Computed values

When Mn_1 on Al(100) is calculated with r2SCAN+rVV10, the nearest-neighbor Al distance at the saddle point of the minimum-barrier hop is 2.57 Å, the height above the topmost atom of the clean surface at the saddle point of the lowest-barrier hop is 1.93 Å and the magnitude of the adatom's Hirshfeld magnetic moment (spin only) at the easiest hop's transition state is 4.88 Bohr magnetons.